Calculated properties

compound & system & functional & remark & adsorption energy E_ads before reaction (negative = exothermic) [eV] & relative energy of the product (separated reactants = 0) [eV] & energy of the same dissociation relative to the separated reactants, product in its lowest-energy structure found even if bonded otherwise than in the equation [eV] \\
\hline
hydroxylated monoclinic ZrO2(-111), with 2.3 terminal OH, 2.3 bridging OH and 2.3 H2O per nm² & etch step HF(g) → F (on 1 Zr) + H (on 1 O) (HF splitting its H-F bond, starting over Zr and O), 1.33 nm² cell & rev-vdW-DF2//r2SCAN+rVV10 & not checked against measurements & -0.72 & -1.38 & -1.44 \\